Calculated properties

We ran r2SCAN on monoclinic CrVTe4 [#10] and found that its net spin moment is 0.84 Bohr magnetons per atom.
When tetragonal BaAgAl2Ge [#129] is calculated with r2SCAN+rVV10, the net spin moment is 0.00 Bohr magnetons per atom.
When AgMnCl3 [R3c] is calculated with r2SCAN, the net spin moment is 0.00 Bohr magnetons per atom.
We ran r2SCANh on orthorhombic AgBi3O4Br2 [#38] and found that its net spin moment is 0.00 Bohr magnetons per atom.
When hexagonal HfCuGa [#194] is calculated with r2SCAN, the net spin moment is 0.00 Bohr magnetons per atom.
We ran r2SCAN on LiNbO3-type LiReO3 and found that its net spin moment is 0.00 Bohr magnetons per atom.
We ran r2SCAN+rVV10 on trigonal K2ZrAs2Se6 [#147] and found that its net spin moment is 0.00 Bohr magnetons per atom.
When rhombohedral Ni10Si3O16 [#166] is calculated with r2SCAN+U (remark: the magnetic order is undecided), the net spin moment is 0.28 Bohr magnetons per atom.
We ran r2SCAN+rVV10 on monoclinic Ba2CuO2Br2 [#11] (remark: the magnetic order is undecided) and found that its net spin moment is 0.14 Bohr magnetons per atom.
When gamma-UO2(OH)2 is calculated with r2SCAN+rVV10, the net spin moment is 0.00 Bohr magnetons per atom.
We ran r2SCAN on tetragonal Y2Au5In [#123] and found that its net spin moment is 0.00 Bohr magnetons per atom.
We ran r2SCANh on tetragonal RbNbO3 [#99] and found that its net spin moment is 0.00 Bohr magnetons per atom.